DFT results

Calculations on TiNbWN3 [P-6] with HSE12s yield a density of electronic states g(E) within roughly 0.4 eV on either side of the Fermi level of 0.046 states/eV per atom. With r²SCAN, we obtain for a neutral vacant Zn site (next to 4 Zn and 4 Zr) in cubic ZrAuZn$_{2}$ [F$\bar{4}$3m, cubic] (32-atom cell) a mean outward relaxation of the nearest neighbours around the defect of -0.076 Å and a largest displacement magnitude among host-lattice atoms of 0.154 Å. Calculations on a neutral Si-on-Ge antisite (site 3 of 3) in Si5Ge3Sn2 [Imm2] (30-atom cell) with r²SCAN yield a mean outward relaxation of the nearest neighbours around the defect of -0.037 Å and a largest displacement magnitude among host-lattice atoms of 0.039 Å. With PET-MAD-S 1.6 (machine-learned potential), we obtain for Sr3Cu2Sn4 [C2/m] a lowest optical-branch frequency at the BZ center (negative for an imaginary mode) of 46.57 cm-1. Calculations on a (110)-oriented surface of tetragonal YSc$_{4}$Pd$_{5}$ [P4/mmm, tetragonal] (4.7 Å film) with PBEsol yield a work function of 3.34 eV. Calculations on In4Se3S [P-3m1] with HSE06+D3(BJ) yield a computed largest spacing between adjacent energy levels near the Fermi level of 1.301 eV and a computed energy separation between the highest filled and lowest empty states of 1.301 eV. Calculations on a (100)-oriented surface of tetragonal Lu$_{2}$Cu$_{2}$In [P4/mbm, tetragonal] (10.9 Å film) with HSE06 yield a work function of 3.33 eV. With PBEsol, we obtain for the (100) surface of BaPtGa3 [I4mm] (11.2 Å film) a density of electronic states g(E) within roughly 0.2 eV on either side of the Fermi level of 0.622 states/eV per atom. Calculations on BaPdSe2 [Cmcm] with optPBE-vdW yield a G$_{H}$ of 16.55 GPa, a Hill-averaged Young's modulus of 43.28 GPa, a highest zone-center phonon frequency of the computed cell of 243.3 cm-1, a ν$_{H}$ of 0.307, a longitudinal wave velocity of the polycrystalline aggregate of 3.228 km s⁻¹ and a transverse acoustic velocity v$_{T}$ in polycrystalline form of 1.702 km s⁻¹. Calculations on Ge replacing In in hexagonal InBi (indium bismuthide) [P$\bar{6}$m2, hexagonal] (1 in 18) with r²SCAN (remark: doubtful) yield a substitution energy E$_{sub}$ of 0.39 eV. Calculations on MgYCu [Pbcm] with HSE06 yield a density of electronic states g(E) within roughly 0.4 eV on either side of the Fermi level of 0.534 states/eV per atom. With HSE06, we obtain for a (11$\bar{2}$0)-oriented surface of hexagonal SrGaSi [P$\bar{6}$m2, hexagonal] (16.6 Å film) (remark: doubtful: it includes the strain energy of another functional's geometry) a γ$_{surf}$ of 0.79 J/m².